Calculated properties

As measured, Bi2Cs3Br9 (P-3m1) has a band gap of 2.59 eV (undoped). With evGW0@r2SCAN, we obtain for Bi₂Cs₃Br₉ perovskite (-3% biaxial strain in the (0001) plane) a calculated direct band gap of 4.391 eV.
With r2SCAN0, we obtain for InLiAg₂Br₂Cl₄ (P1, no. 1) (on the lattice of Na2LiInBr2Cl4) a calculated direct band gap of 4.119 eV.
With vdW-DF2, we obtain for O1-NiO₂ (+1.6% uniaxial strain along [1-100]) (remark: doubtful: it relaxed to a cell whose proportions differ from the given one's by over 8%) a calculated direct band gap of 0.859 eV.
Calculations on AlBN2 (Pm) (at 2.5 GPa) with DFT-HSE06 yield a calculated direct band gap of 4.576 eV.
Calculations on ScGaN2 (R-3m) (+1.6% uniaxial strain along [11-20]) with evGW0@r2SCAN yield a calculated direct band gap of 4.179 eV.
With DFT (LDA), we obtain for Ga₆P₅As (Pmm2, no. 25) a calculated direct band gap of 1.312 eV.
With HISS+SOC, we obtain for Lu₂O₂Te (P3̄m1, no. 164) (on the lattice of Lu2O2Se) a calculated direct band gap of 1.461 eV.
Calculations on PtZrGe (F4̄3m, no. 216) with DFT-HSE06 yield a calculated direct band gap of 2.491 eV, a hole effective mass (harmonic mean over directions) of 0.364 m₀, a VRH shear modulus G of 71.71 GPa, an isotropic Young's modulus in the Voigt–Reuss–Hill (VRH) scheme of 187.8 GPa, an elastic constant C11 of 235.7 GPa and an elastic constant C12 of 128.0 GPa.
Calculations on Zn₄OS₃ (Pmn2₁, no. 31) with DFT-HSE06 yield a calculated direct band gap of 2.930 eV.
With r2SCANh, we obtain for ZnMg₃O₄ (Pmmm, no. 47) (+1.2% biaxial strain in the (001) plane) a calculated direct band gap of 5.127 eV.
With DFT-PBEsol, we obtain for Cd₃LiRbO₄ (Cm, no. 8) (-0.5% uniaxial strain along [010]) a calculated direct band gap of 0.766 eV.
With DFT-HSE06, we obtain for Al₃GaN₂P₂ (Pm, no. 6) (+3% uniaxial strain along [001]) a calculated direct band gap of 1.469 eV.